Calculated properties

ThNiSn (F-43m), temperature: 300, mass of: Th, mass: 152.7 by Boltzmann equation in r²SCAN, with Th's mass set to 152.7 -> off-diagonal share of the phonon thermal conductivity at 300 K from r2SCAN Boltzmann transport with one atomic species assigned a different mass 1.46 %, four-phonon contribution to the total scattering rate of heat-carrying phonons at 300 K with one element's mass modified (BTE, r2SCAN) 13.7 %, phonon mean free path at 50% cumulative lattice thermal conductivity at 300 K (BTE, r2SCAN, one element's mass changed) 23.2 nm, a-axis lattice thermal conductivity κ_lat at 300 K with mass substitution on one element (r2SCAN, phonon BTE) 7.80 W m⁻¹ K⁻¹, b-axis lattice thermal conductivity at 300 K (BTE, r2SCAN) with the atomic mass of one element changed 7.80 W m⁻¹ K⁻¹, phonon thermal conductivity in the c direction at 300 K from the BTE with r2SCAN force constants and one element assigned a different mass 7.80 W m⁻¹ K⁻¹
monoclinic MgBe2Se3 (Cc), temperature: 300, grain: 20, mass of: Mg, mass: 112.4 by Boltzmann equation in r²SCAN, with Mg's mass set to 112.4 -> off-diagonal share of the phonon thermal conductivity at 300 K from r2SCAN Boltzmann transport with one atomic species assigned a different mass 1.18 %, four-phonon contribution to the total scattering rate of heat-carrying phonons at 300 K with one element's mass modified (BTE, r2SCAN) 5.7 %, phonon mean free path at 50% cumulative lattice thermal conductivity at 300 K (BTE, r2SCAN, one element's mass changed) 194.4 nm, a-axis lattice thermal conductivity κ_lat at 300 K with mass substitution on one element (r2SCAN, phonon BTE) 10.15 W m⁻¹ K⁻¹, b-axis lattice thermal conductivity at 300 K (BTE, r2SCAN) with the atomic mass of one element changed 9.77 W m⁻¹ K⁻¹, phonon thermal conductivity in the c direction at 300 K from the BTE with r2SCAN force constants and one element assigned a different mass 9.92 W m⁻¹ K⁻¹
rhombohedral Sc3AlO6 (R-3), temperature: 300, mass of: Sc, mass: 175.0 by Boltzmann equation in r²SCAN, with Sc's mass set to 175 -> off-diagonal share of the phonon thermal conductivity at 300 K from r2SCAN Boltzmann transport with one atomic species assigned a different mass 3.84 %, four-phonon contribution to the total scattering rate of heat-carrying phonons at 300 K with one element's mass modified (BTE, r2SCAN) 2.4 %, phonon mean free path at 50% cumulative lattice thermal conductivity at 300 K (BTE, r2SCAN, one element's mass changed) 121.0 nm, a-axis lattice thermal conductivity κ_lat at 300 K with mass substitution on one element (r2SCAN, phonon BTE) 14.07 W m⁻¹ K⁻¹, b-axis lattice thermal conductivity at 300 K (BTE, r2SCAN) with the atomic mass of one element changed 14.07 W m⁻¹ K⁻¹, phonon thermal conductivity in the c direction at 300 K from the BTE with r2SCAN force constants and one element assigned a different mass 12.14 W m⁻¹ K⁻¹
orthorhombic Ca2GeO4 (Pnma), temperature: 300, mass of: Ca, mass: 130.0 by Boltzmann equation in r²SCAN, with Ca's mass set to 130 -> off-diagonal share of the phonon thermal conductivity at 300 K from r2SCAN Boltzmann transport with one atomic species assigned a different mass 5.00 %, four-phonon contribution to the total scattering rate of heat-carrying phonons at 300 K with one element's mass modified (BTE, r2SCAN) 4.0 %, phonon mean free path at 50% cumulative lattice thermal conductivity at 300 K (BTE, r2SCAN, one element's mass changed) 73.3 nm, a-axis lattice thermal conductivity κ_lat at 300 K with mass substitution on one element (r2SCAN, phonon BTE) 3.85 W m⁻¹ K⁻¹, b-axis lattice thermal conductivity at 300 K (BTE, r2SCAN) with the atomic mass of one element changed 5.98 W m⁻¹ K⁻¹, phonon thermal conductivity in the c direction at 300 K from the BTE with r2SCAN force constants and one element assigned a different mass 6.34 W m⁻¹ K⁻¹
MgZnTeS (R3m), temperature: 300, grain: 20, mass of: S, mass: 79.0 by Boltzmann equation in r²SCAN+rVV10, with S's mass set to 79 -> off-diagonal share of the phonon thermal conductivity at 300 K from r2SCAN Boltzmann transport with one atomic species assigned a different mass 0.39 %, four-phonon contribution to the total scattering rate of heat-carrying phonons at 300 K with one element's mass modified (BTE, r2SCAN) 14.8 %, phonon mean free path at 50% cumulative lattice thermal conductivity at 300 K (BTE, r2SCAN, one element's mass changed) 99.3 nm, a-axis lattice thermal conductivity κ_lat at 300 K with mass substitution on one element (r2SCAN, phonon BTE) 17.61 W m⁻¹ K⁻¹, b-axis lattice thermal conductivity at 300 K (BTE, r2SCAN) with the atomic mass of one element changed 17.61 W m⁻¹ K⁻¹, phonon thermal conductivity in the c direction at 300 K from the BTE with r2SCAN force constants and one element assigned a different mass 12.76 W m⁻¹ K⁻¹
tetragonal CuZn2GaTe4 (I-42m), temperature: 300, mass of: Cu, mass: 107.9 by Boltzmann equation in r²SCAN, with Cu's mass set to 107.9 -> off-diagonal share of the phonon thermal conductivity at 300 K from r2SCAN Boltzmann transport with one atomic species assigned a different mass 1.16 %, four-phonon contribution to the total scattering rate of heat-carrying phonons at 300 K with one element's mass modified (BTE, r2SCAN) 14.0 %, phonon mean free path at 50% cumulative lattice thermal conductivity at 300 K (BTE, r2SCAN, one element's mass changed) 189.5 nm, a-axis lattice thermal conductivity κ_lat at 300 K with mass substitution on one element (r2SCAN, phonon BTE) 8.76 W m⁻¹ K⁻¹, b-axis lattice thermal conductivity at 300 K (BTE, r2SCAN) with the atomic mass of one element changed 8.76 W m⁻¹ K⁻¹, phonon thermal conductivity in the c direction at 300 K from the BTE with r2SCAN force constants and one element assigned a different mass 8.97 W m⁻¹ K⁻¹
beta-HgB4O7, temperature: 300, mass of: Hg, mass: 118.7 by Boltzmann equation in r²SCAN, with Hg's mass set to 118.7 -> off-diagonal share of the phonon thermal conductivity at 300 K from r2SCAN Boltzmann transport with one atomic species assigned a different mass 7.33 %, four-phonon contribution to the total scattering rate of heat-carrying phonons at 300 K with one element's mass modified (BTE, r2SCAN) 7.6 %, phonon mean free path at 50% cumulative lattice thermal conductivity at 300 K (BTE, r2SCAN, one element's mass changed) 6.2 nm, a-axis lattice thermal conductivity κ_lat at 300 K with mass substitution on one element (r2SCAN, phonon BTE) 3.91 W m⁻¹ K⁻¹, b-axis lattice thermal conductivity at 300 K (BTE, r2SCAN) with the atomic mass of one element changed 8.27 W m⁻¹ K⁻¹, phonon thermal conductivity in the c direction at 300 K from the BTE with r2SCAN force constants and one element assigned a different mass 7.27 W m⁻¹ K⁻¹
scheelite-type SrMoO4 (I41/a), temperature: 300, mass of: Sr, mass: 137.3 by Boltzmann equation in r²SCAN, with Sr's mass set to 137.3 -> off-diagonal share of the phonon thermal conductivity at 300 K from r2SCAN Boltzmann transport with one atomic species assigned a different mass 7.27 %, four-phonon contribution to the total scattering rate of heat-carrying phonons at 300 K with one element's mass modified (BTE, r2SCAN) 7.5 %, phonon mean free path at 50% cumulative lattice thermal conductivity at 300 K (BTE, r2SCAN, one element's mass changed) 17.4 nm, a-axis lattice thermal conductivity κ_lat at 300 K with mass substitution on one element (r2SCAN, phonon BTE) 3.75 W m⁻¹ K⁻¹, b-axis lattice thermal conductivity at 300 K (BTE, r2SCAN) with the atomic mass of one element changed 3.75 W m⁻¹ K⁻¹, phonon thermal conductivity in the c direction at 300 K from the BTE with r2SCAN force constants and one element assigned a different mass 3.28 W m⁻¹ K⁻¹
orthorhombic Ag2O3 (Fdd2), temperature: 300, mass of: O, mass: 108.0 by Boltzmann equation in r²SCAN, with O's mass set to 108 -> off-diagonal share of the phonon thermal conductivity at 300 K from r2SCAN Boltzmann transport with one atomic species assigned a different mass 2.51 %, four-phonon contribution to the total scattering rate of heat-carrying phonons at 300 K with one element's mass modified (BTE, r2SCAN) 4.8 %, phonon mean free path at 50% cumulative lattice thermal conductivity at 300 K (BTE, r2SCAN, one element's mass changed) 74.3 nm, a-axis lattice thermal conductivity κ_lat at 300 K with mass substitution on one element (r2SCAN, phonon BTE) 9.85 W m⁻¹ K⁻¹, b-axis lattice thermal conductivity at 300 K (BTE, r2SCAN) with the atomic mass of one element changed 9.32 W m⁻¹ K⁻¹, phonon thermal conductivity in the c direction at 300 K from the BTE with r2SCAN force constants and one element assigned a different mass 5.14 W m⁻¹ K⁻¹
cubic GeSi7 (P-43m), temperature: 300, mass of: Ge, mass: 28.1 by Boltzmann equation in r²SCAN, with Ge's mass set to 28.1 -> off-diagonal share of the phonon thermal conductivity at 300 K from r2SCAN Boltzmann transport with one atomic species assigned a different mass 0.77 %, four-phonon contribution to the total scattering rate of heat-carrying phonons at 300 K with one element's mass modified (BTE, r2SCAN) 7.6 %, phonon mean free path at 50% cumulative lattice thermal conductivity at 300 K (BTE, r2SCAN, one element's mass changed) 532.2 nm, a-axis lattice thermal conductivity κ_lat at 300 K with mass substitution on one element (r2SCAN, phonon BTE) 141.34 W m⁻¹ K⁻¹, b-axis lattice thermal conductivity at 300 K (BTE, r2SCAN) with the atomic mass of one element changed 141.34 W m⁻¹ K⁻¹, phonon thermal conductivity in the c direction at 300 K from the BTE with r2SCAN force constants and one element assigned a different mass 141.34 W m⁻¹ K⁻¹
tetragonal Si2BP (I-42d), temperature: 300, mass of: B, mass: 28.0 by Boltzmann equation in r²SCAN, with B's mass set to 28 -> off-diagonal share of the phonon thermal conductivity at 300 K from r2SCAN Boltzmann transport with one atomic species assigned a different mass 0.56 %, four-phonon contribution to the total scattering rate of heat-carrying phonons at 300 K with one element's mass modified (BTE, r2SCAN) 3.5 %, phonon mean free path at 50% cumulative lattice thermal conductivity at 300 K (BTE, r2SCAN, one element's mass changed) 226.8 nm, a-axis lattice thermal conductivity κ_lat at 300 K with mass substitution on one element (r2SCAN, phonon BTE) 128.08 W m⁻¹ K⁻¹, b-axis lattice thermal conductivity at 300 K (BTE, r2SCAN) with the atomic mass of one element changed 128.08 W m⁻¹ K⁻¹, phonon thermal conductivity in the c direction at 300 K from the BTE with r2SCAN force constants and one element assigned a different mass 125.73 W m⁻¹ K⁻¹
tetragonal La2Pd2O5 (P42/m), temperature: 300, mass of: O, mass: 40.0 by Boltzmann equation in r²SCAN, with O's mass set to 40 -> off-diagonal share of the phonon thermal conductivity at 300 K from r2SCAN Boltzmann transport with one atomic species assigned a different mass 4.41 %, four-phonon contribution to the total scattering rate of heat-carrying phonons at 300 K with one element's mass modified (BTE, r2SCAN) 3.9 %, phonon mean free path at 50% cumulative lattice thermal conductivity at 300 K (BTE, r2SCAN, one element's mass changed) 44.4 nm, a-axis lattice thermal conductivity κ_lat at 300 K with mass substitution on one element (r2SCAN, phonon BTE) 5.72 W m⁻¹ K⁻¹, b-axis lattice thermal conductivity at 300 K (BTE, r2SCAN) with the atomic mass of one element changed 5.72 W m⁻¹ K⁻¹, phonon thermal conductivity in the c direction at 300 K from the BTE with r2SCAN force constants and one element assigned a different mass 7.92 W m⁻¹ K⁻¹
tetragonal MgAl2GeN4 (I-42m), temperature: 300, mass of: Al, mass: 69.7 by Boltzmann equation in r²SCAN, with Al's mass set to 69.7 -> off-diagonal share of the phonon thermal conductivity at 300 K from r2SCAN Boltzmann transport with one atomic species assigned a different mass 0.10 %, four-phonon contribution to the total scattering rate of heat-carrying phonons at 300 K with one element's mass modified (BTE, r2SCAN) 1.8 %, phonon mean free path at 50% cumulative lattice thermal conductivity at 300 K (BTE, r2SCAN, one element's mass changed) 275.9 nm, a-axis lattice thermal conductivity κ_lat at 300 K with mass substitution on one element (r2SCAN, phonon BTE) 100.71 W m⁻¹ K⁻¹, b-axis lattice thermal conductivity at 300 K (BTE, r2SCAN) with the atomic mass of one element changed 100.71 W m⁻¹ K⁻¹, phonon thermal conductivity in the c direction at 300 K from the BTE with r2SCAN force constants and one element assigned a different mass 100.11 W m⁻¹ K⁻¹
Cu2Ga2TeSe3 (C2), temperature: 300, mass of: Se, mass: 127.6 by Boltzmann equation in r²SCAN, with Se's mass set to 127.6 -> off-diagonal share of the phonon thermal conductivity at 300 K from r2SCAN Boltzmann transport with one atomic species assigned a different mass 1.12 %, four-phonon contribution to the total scattering rate of heat-carrying phonons at 300 K with one element's mass modified (BTE, r2SCAN) 16.2 %, phonon mean free path at 50% cumulative lattice thermal conductivity at 300 K (BTE, r2SCAN, one element's mass changed) 129.1 nm, a-axis lattice thermal conductivity κ_lat at 300 K with mass substitution on one element (r2SCAN, phonon BTE) 8.72 W m⁻¹ K⁻¹, b-axis lattice thermal conductivity at 300 K (BTE, r2SCAN) with the atomic mass of one element changed 7.89 W m⁻¹ K⁻¹, phonon thermal conductivity in the c direction at 300 K from the BTE with r2SCAN force constants and one element assigned a different mass 8.31 W m⁻¹ K⁻¹
zircon-type LuVO4, temperature: 300, mass of: O, mass: 8.0 by Boltzmann equation in r²SCAN, with O's mass set to 8 -> off-diagonal share of the phonon thermal conductivity at 300 K from r2SCAN Boltzmann transport with one atomic species assigned a different mass 3.65 %, four-phonon contribution to the total scattering rate of heat-carrying phonons at 300 K with one element's mass modified (BTE, r2SCAN) 5.7 %, phonon mean free path at 50% cumulative lattice thermal conductivity at 300 K (BTE, r2SCAN, one element's mass changed) 46.7 nm, a-axis lattice thermal conductivity κ_lat at 300 K with mass substitution on one element (r2SCAN, phonon BTE) 8.43 W m⁻¹ K⁻¹, b-axis lattice thermal conductivity at 300 K (BTE, r2SCAN) with the atomic mass of one element changed 8.43 W m⁻¹ K⁻¹, phonon thermal conductivity in the c direction at 300 K from the BTE with r2SCAN force constants and one element assigned a different mass 10.83 W m⁻¹ K⁻¹
trigonal LuSnSbO6 (P312), temperature: 300, mass of: Sn, mass: 47.9 by Boltzmann equation in r²SCAN, with Sn's mass set to 47.9 -> off-diagonal share of the phonon thermal conductivity at 300 K from r2SCAN Boltzmann transport with one atomic species assigned a different mass 1.00 %, four-phonon contribution to the total scattering rate of heat-carrying phonons at 300 K with one element's mass modified (BTE, r2SCAN) 3.0 %, phonon mean free path at 50% cumulative lattice thermal conductivity at 300 K (BTE, r2SCAN, one element's mass changed) 84.3 nm, a-axis lattice thermal conductivity κ_lat at 300 K with mass substitution on one element (r2SCAN, phonon BTE) 13.97 W m⁻¹ K⁻¹, b-axis lattice thermal conductivity at 300 K (BTE, r2SCAN) with the atomic mass of one element changed 13.97 W m⁻¹ K⁻¹, phonon thermal conductivity in the c direction at 300 K from the BTE with r2SCAN force constants and one element assigned a different mass 11.53 W m⁻¹ K⁻¹
2H-YCuO2 (P63/mmc), temperature: 300, mass of: Cu, mass: 197.0 by Boltzmann equation in r²SCAN, with Cu's mass set to 197 -> off-diagonal share of the phonon thermal conductivity at 300 K from r2SCAN Boltzmann transport with one atomic species assigned a different mass 0.70 %, four-phonon contribution to the total scattering rate of heat-carrying phonons at 300 K with one element's mass modified (BTE, r2SCAN) 9.5 %, phonon mean free path at 50% cumulative lattice thermal conductivity at 300 K (BTE, r2SCAN, one element's mass changed) 78.9 nm, a-axis lattice thermal conductivity κ_lat at 300 K with mass substitution on one element (r2SCAN, phonon BTE) 14.69 W m⁻¹ K⁻¹, b-axis lattice thermal conductivity at 300 K (BTE, r2SCAN) with the atomic mass of one element changed 14.69 W m⁻¹ K⁻¹, phonon thermal conductivity in the c direction at 300 K from the BTE with r2SCAN force constants and one element assigned a different mass 21.62 W m⁻¹ K⁻¹
calcite-type ScBO3 (R-3c), temperature: 300, mass of: B, mass: 45.0 by Boltzmann equation in r²SCAN, with B's mass set to 45 -> off-diagonal share of the phonon thermal conductivity at 300 K from r2SCAN Boltzmann transport with one atomic species assigned a different mass 2.92 %, four-phonon contribution to the total scattering rate of heat-carrying phonons at 300 K with one element's mass modified (BTE, r2SCAN) 3.5 %, phonon mean free path at 50% cumulative lattice thermal conductivity at 300 K (BTE, r2SCAN, one element's mass changed) 32.8 nm, a-axis lattice thermal conductivity κ_lat at 300 K with mass substitution on one element (r2SCAN, phonon BTE) 18.06 W m⁻¹ K⁻¹, b-axis lattice thermal conductivity at 300 K (BTE, r2SCAN) with the atomic mass of one element changed 18.06 W m⁻¹ K⁻¹, phonon thermal conductivity in the c direction at 300 K from the BTE with r2SCAN force constants and one element assigned a different mass 16.08 W m⁻¹ K⁻¹
monoclinic IrSb2 (P21/c), temperature: 300, mass of: Ir, mass: 95.8 by Boltzmann equation in r²SCAN, with Ir's mass set to 95.8 -> off-diagonal share of the phonon thermal conductivity at 300 K from r2SCAN Boltzmann transport with one atomic species assigned a different mass 0.49 %, four-phonon contribution to the total scattering rate of heat-carrying phonons at 300 K with one element's mass modified (BTE, r2SCAN) 3.8 %, phonon mean free path at 50% cumulative lattice thermal conductivity at 300 K (BTE, r2SCAN, one element's mass changed) 106.4 nm, a-axis lattice thermal conductivity κ_lat at 300 K with mass substitution on one element (r2SCAN, phonon BTE) 20.43 W m⁻¹ K⁻¹, b-axis lattice thermal conductivity at 300 K (BTE, r2SCAN) with the atomic mass of one element changed 22.79 W m⁻¹ K⁻¹, phonon thermal conductivity in the c direction at 300 K from the BTE with r2SCAN force constants and one element assigned a different mass 22.41 W m⁻¹ K⁻¹
4H-SnS2, temperature: 300, mass of: Sn, mass: 207.2 by Boltzmann equation in r²SCAN+rVV10, with Sn's mass set to 207.2 -> off-diagonal share of the phonon thermal conductivity at 300 K from r2SCAN Boltzmann transport with one atomic species assigned a different mass 0.71 %, four-phonon contribution to the total scattering rate of heat-carrying phonons at 300 K with one element's mass modified (BTE, r2SCAN) 4.6 %, phonon mean free path at 50% cumulative lattice thermal conductivity at 300 K (BTE, r2SCAN, one element's mass changed) 66.1 nm, a-axis lattice thermal conductivity κ_lat at 300 K with mass substitution on one element (r2SCAN, phonon BTE) 14.59 W m⁻¹ K⁻¹, b-axis lattice thermal conductivity at 300 K (BTE, r2SCAN) with the atomic mass of one element changed 14.59 W m⁻¹ K⁻¹, phonon thermal conductivity in the c direction at 300 K from the BTE with r2SCAN force constants and one element assigned a different mass 1.58 W m⁻¹ K⁻¹
triclinic Na3Si3N5 (P-1), temperature: 300, mass of: Na, mass: 137.3 by Boltzmann equation in r²SCAN, with Na's mass set to 137.3 -> off-diagonal share of the phonon thermal conductivity at 300 K from r2SCAN Boltzmann transport with one atomic species assigned a different mass 9.45 %, four-phonon contribution to the total scattering rate of heat-carrying phonons at 300 K with one element's mass modified (BTE, r2SCAN) 9.5 %, phonon mean free path at 50% cumulative lattice thermal conductivity at 300 K (BTE, r2SCAN, one element's mass changed) 5.7 nm, a-axis lattice thermal conductivity κ_lat at 300 K with mass substitution on one element (r2SCAN, phonon BTE) 4.26 W m⁻¹ K⁻¹, b-axis lattice thermal conductivity at 300 K (BTE, r2SCAN) with the atomic mass of one element changed 3.59 W m⁻¹ K⁻¹, phonon thermal conductivity in the c direction at 300 K from the BTE with r2SCAN force constants and one element assigned a different mass 4.18 W m⁻¹ K⁻¹
KAuSe (Cmcm), temperature: 300, mass of: Au, mass: 64.0 by Boltzmann equation in r²SCAN, with Au's mass set to 64 -> off-diagonal share of the phonon thermal conductivity at 300 K from r2SCAN Boltzmann transport with one atomic species assigned a different mass 13.68 %, four-phonon contribution to the total scattering rate of heat-carrying phonons at 300 K with one element's mass modified (BTE, r2SCAN) 31.5 %, phonon mean free path at 50% cumulative lattice thermal conductivity at 300 K (BTE, r2SCAN, one element's mass changed) 5.1 nm, a-axis lattice thermal conductivity κ_lat at 300 K with mass substitution on one element (r2SCAN, phonon BTE) 1.40 W m⁻¹ K⁻¹, b-axis lattice thermal conductivity at 300 K (BTE, r2SCAN) with the atomic mass of one element changed 0.50 W m⁻¹ K⁻¹, phonon thermal conductivity in the c direction at 300 K from the BTE with r2SCAN force constants and one element assigned a different mass 0.58 W m⁻¹ K⁻¹
chalcopyrite BeSiAs2 (I-42d), temperature: 300, mass of: As, mass: 209.0 by Boltzmann equation in r²SCAN, with As's mass set to 209 -> off-diagonal share of the phonon thermal conductivity at 300 K from r2SCAN Boltzmann transport with one atomic species assigned a different mass 0.30 %, four-phonon contribution to the total scattering rate of heat-carrying phonons at 300 K with one element's mass modified (BTE, r2SCAN) 23.6 %, phonon mean free path at 50% cumulative lattice thermal conductivity at 300 K (BTE, r2SCAN, one element's mass changed) 375.2 nm, a-axis lattice thermal conductivity κ_lat at 300 K with mass substitution on one element (r2SCAN, phonon BTE) 106.49 W m⁻¹ K⁻¹, b-axis lattice thermal conductivity at 300 K (BTE, r2SCAN) with the atomic mass of one element changed 106.49 W m⁻¹ K⁻¹, phonon thermal conductivity in the c direction at 300 K from the BTE with r2SCAN force constants and one element assigned a different mass 105.98 W m⁻¹ K⁻¹
cubic Cd6SnO8 (Fm-3m), temperature: 300, mass of: Sn, mass: 72.6 by Boltzmann equation in r²SCAN, with Sn's mass set to 72.6 -> off-diagonal share of the phonon thermal conductivity at 300 K from r2SCAN Boltzmann transport with one atomic species assigned a different mass 10.38 %, four-phonon contribution to the total scattering rate of heat-carrying phonons at 300 K with one element's mass modified (BTE, r2SCAN) 10.6 %, phonon mean free path at 50% cumulative lattice thermal conductivity at 300 K (BTE, r2SCAN, one element's mass changed) 56.9 nm, a-axis lattice thermal conductivity κ_lat at 300 K with mass substitution on one element (r2SCAN, phonon BTE) 4.29 W m⁻¹ K⁻¹, b-axis lattice thermal conductivity at 300 K (BTE, r2SCAN) with the atomic mass of one element changed 4.29 W m⁻¹ K⁻¹, phonon thermal conductivity in the c direction at 300 K from the BTE with r2SCAN force constants and one element assigned a different mass 4.29 W m⁻¹ K⁻¹
wolframite InTaO4 (P2/c), temperature: 300, mass of: In, mass: 69.7 by Boltzmann equation in r²SCAN, with In's mass set to 69.7 -> off-diagonal share of the phonon thermal conductivity at 300 K from r2SCAN Boltzmann transport with one atomic species assigned a different mass 2.92 %, four-phonon contribution to the total scattering rate of heat-carrying phonons at 300 K with one element's mass modified (BTE, r2SCAN) 3.5 %, phonon mean free path at 50% cumulative lattice thermal conductivity at 300 K (BTE, r2SCAN, one element's mass changed) 56.0 nm, a-axis lattice thermal conductivity κ_lat at 300 K with mass substitution on one element (r2SCAN, phonon BTE) 12.26 W m⁻¹ K⁻¹, b-axis lattice thermal conductivity at 300 K (BTE, r2SCAN) with the atomic mass of one element changed 9.13 W m⁻¹ K⁻¹, phonon thermal conductivity in the c direction at 300 K from the BTE with r2SCAN force constants and one element assigned a different mass 15.88 W m⁻¹ K⁻¹
monoclinic Cu2CdSnSeS3 (Cm), temperature: 300, mass of: Sn, mass: 72.6 by Boltzmann equation in r²SCAN, with Sn's mass set to 72.6 -> off-diagonal share of the phonon thermal conductivity at 300 K from r2SCAN Boltzmann transport with one atomic species assigned a different mass 2.19 %, four-phonon contribution to the total scattering rate of heat-carrying phonons at 300 K with one element's mass modified (BTE, r2SCAN) 18.5 %, phonon mean free path at 50% cumulative lattice thermal conductivity at 300 K (BTE, r2SCAN, one element's mass changed) 159.5 nm, a-axis lattice thermal conductivity κ_lat at 300 K with mass substitution on one element (r2SCAN, phonon BTE) 5.21 W m⁻¹ K⁻¹, b-axis lattice thermal conductivity at 300 K (BTE, r2SCAN) with the atomic mass of one element changed 4.35 W m⁻¹ K⁻¹, phonon thermal conductivity in the c direction at 300 K from the BTE with r2SCAN force constants and one element assigned a different mass 4.34 W m⁻¹ K⁻¹
monoclinic Ge(TeO3)2 (P21/c), temperature: 300, mass of: Te, mass: 209.0 by Boltzmann equation in r²SCAN, with Te's mass set to 209 -> off-diagonal share of the phonon thermal conductivity at 300 K from r2SCAN Boltzmann transport with one atomic species assigned a different mass 2.61 %, four-phonon contribution to the total scattering rate of heat-carrying phonons at 300 K with one element's mass modified (BTE, r2SCAN) 8.0 %, phonon mean free path at 50% cumulative lattice thermal conductivity at 300 K (BTE, r2SCAN, one element's mass changed) 59.6 nm, a-axis lattice thermal conductivity κ_lat at 300 K with mass substitution on one element (r2SCAN, phonon BTE) 10.74 W m⁻¹ K⁻¹, b-axis lattice thermal conductivity at 300 K (BTE, r2SCAN) with the atomic mass of one element changed 4.08 W m⁻¹ K⁻¹, phonon thermal conductivity in the c direction at 300 K from the BTE with r2SCAN force constants and one element assigned a different mass 6.80 W m⁻¹ K⁻¹
ullmannite-type IrSbSe, temperature: 300, mass of: Ir, mass: 102.9 by Boltzmann equation in r²SCAN+rVV10, with Ir's mass set to 102.9 -> off-diagonal share of the phonon thermal conductivity at 300 K from r2SCAN Boltzmann transport with one atomic species assigned a different mass 0.55 %, four-phonon contribution to the total scattering rate of heat-carrying phonons at 300 K with one element's mass modified (BTE, r2SCAN) 2.9 %, phonon mean free path at 50% cumulative lattice thermal conductivity at 300 K (BTE, r2SCAN, one element's mass changed) 105.6 nm, a-axis lattice thermal conductivity κ_lat at 300 K with mass substitution on one element (r2SCAN, phonon BTE) 20.78 W m⁻¹ K⁻¹, b-axis lattice thermal conductivity at 300 K (BTE, r2SCAN) with the atomic mass of one element changed 20.78 W m⁻¹ K⁻¹, phonon thermal conductivity in the c direction at 300 K from the BTE with r2SCAN force constants and one element assigned a different mass 20.78 W m⁻¹ K⁻¹
B1 CaPo, temperature: 300, mass of: Po, mass: 40.0 by Boltzmann equation in r²SCAN, with Po's mass set to 40 -> off-diagonal share of the phonon thermal conductivity at 300 K from r2SCAN Boltzmann transport with one atomic species assigned a different mass 0.67 %, four-phonon contribution to the total scattering rate of heat-carrying phonons at 300 K with one element's mass modified (BTE, r2SCAN) 19.3 %, phonon mean free path at 50% cumulative lattice thermal conductivity at 300 K (BTE, r2SCAN, one element's mass changed) 26.7 nm, a-axis lattice thermal conductivity κ_lat at 300 K with mass substitution on one element (r2SCAN, phonon BTE) 12.92 W m⁻¹ K⁻¹, b-axis lattice thermal conductivity at 300 K (BTE, r2SCAN) with the atomic mass of one element changed 12.92 W m⁻¹ K⁻¹, phonon thermal conductivity in the c direction at 300 K from the BTE with r2SCAN force constants and one element assigned a different mass 12.92 W m⁻¹ K⁻¹
trigonal Ba3Ga3TaSi2O14 (P321), temperature: 300, mass of: Ba, mass: 87.6 by Boltzmann equation in r²SCAN, with Ba's mass set to 87.6 -> off-diagonal share of the phonon thermal conductivity at 300 K from r2SCAN Boltzmann transport with one atomic species assigned a different mass 14.42 %, four-phonon contribution to the total scattering rate of heat-carrying phonons at 300 K with one element's mass modified (BTE, r2SCAN) 6.5 %, phonon mean free path at 50% cumulative lattice thermal conductivity at 300 K (BTE, r2SCAN, one element's mass changed) 42.4 nm, a-axis lattice thermal conductivity κ_lat at 300 K with mass substitution on one element (r2SCAN, phonon BTE) 2.44 W m⁻¹ K⁻¹, b-axis lattice thermal conductivity at 300 K (BTE, r2SCAN) with the atomic mass of one element changed 2.44 W m⁻¹ K⁻¹, phonon thermal conductivity in the c direction at 300 K from the BTE with r2SCAN force constants and one element assigned a different mass 3.67 W m⁻¹ K⁻¹
tetragonal Al2BiP (I-42d), temperature: 300, mass of: Bi, mass: 121.8 by Boltzmann equation in r²SCAN+rVV10, with Bi's mass set to 121.8 -> off-diagonal share of the phonon thermal conductivity at 300 K from r2SCAN Boltzmann transport with one atomic species assigned a different mass 0.56 %, four-phonon contribution to the total scattering rate of heat-carrying phonons at 300 K with one element's mass modified (BTE, r2SCAN) 8.0 %, phonon mean free path at 50% cumulative lattice thermal conductivity at 300 K (BTE, r2SCAN, one element's mass changed) 506.4 nm, a-axis lattice thermal conductivity κ_lat at 300 K with mass substitution on one element (r2SCAN, phonon BTE) 25.50 W m⁻¹ K⁻¹, b-axis lattice thermal conductivity at 300 K (BTE, r2SCAN) with the atomic mass of one element changed 25.50 W m⁻¹ K⁻¹, phonon thermal conductivity in the c direction at 300 K from the BTE with r2SCAN force constants and one element assigned a different mass 22.20 W m⁻¹ K⁻¹
chalcopyrite MgSnAs2, temperature: 300, mass of: Mg, mass: 118.7 by Boltzmann equation in r²SCAN+rVV10, with Mg's mass set to 118.7 -> off-diagonal share of the phonon thermal conductivity at 300 K from r2SCAN Boltzmann transport with one atomic species assigned a different mass 1.12 %, four-phonon contribution to the total scattering rate of heat-carrying phonons at 300 K with one element's mass modified (BTE, r2SCAN) 12.8 %, phonon mean free path at 50% cumulative lattice thermal conductivity at 300 K (BTE, r2SCAN, one element's mass changed) 284.1 nm, a-axis lattice thermal conductivity κ_lat at 300 K with mass substitution on one element (r2SCAN, phonon BTE) 11.28 W m⁻¹ K⁻¹, b-axis lattice thermal conductivity at 300 K (BTE, r2SCAN) with the atomic mass of one element changed 11.28 W m⁻¹ K⁻¹, phonon thermal conductivity in the c direction at 300 K from the BTE with r2SCAN force constants and one element assigned a different mass 12.17 W m⁻¹ K⁻¹